First-principles data

- RbNaCdO$_{2}$, (001)-oriented film, thickness: approx. 7 Å, indexing: ordered cell, substitution: K for outermost Rb: HSE electron affinity 2.00 eV
- SrAg$_{2}$Te$_{2}$(11-20) surface (P-3m1), 9.3 Å thin film: GGA-PBEsol electron affinity 3.14 eV
- Rb2O (R-3m), (11-20) surface, 4.2 Å film: GGA-PBEsol (remark: doubtful: the cells may differ in a second way, such as a distortion that only some of them made, so their differences needn't come from the stated change) electron affinity 1.37 eV
- MgC$_{2}$(100) surface (P4$_{2}$/mnm), 7.8 Å thin film: r²SCAN electron affinity 3.81 eV
- Ga$_{3}$SeS$_{2}$ (Cm), free-standing 2D crystal, 1 layer thick: HISS (remark: doubtful) electron affinity 3.17 eV
- ordered Hg$_{0.5}$Zn$_{0.5}$S(010) surface (Pna2$_{1}$), 7.9 Å thin film: HSE electron affinity 3.98 eV
- Hf$_{2}$ZrS$_{4}$Se$_{2}$ (Cm), free-standing 2D crystal, 1 layer thick: LDA electron affinity 5.43 eV
- Zn5Se2Te3 (Imm2), (100) surface, 8.3 Å film: r²SCAN electron affinity 3.33 eV
- MgTe (R-3m), sheet, 3 layers: r2SCAN+D4 electron affinity 3.06 eV
- Ba$_{3}$MoO$_{6}$(010) surface (C2/m), 9.1 Å thin film: r²SCAN (remark: doubtful: the cells may differ in a second way, such as a distortion that only some of them made, so their differences needn't come from the stated change) electron affinity 2.85 eV
- SrPb$_{2}$Te$_{3}$(11-20) surface (P-3m1), 11.5 Å thin film: HSE electron affinity 3.32 eV
- Pb$_{4}$AsI$_{5}$(010) surface (C2/m), 8.9 Å thin film: GGA-PBEsol electron affinity 3.86 eV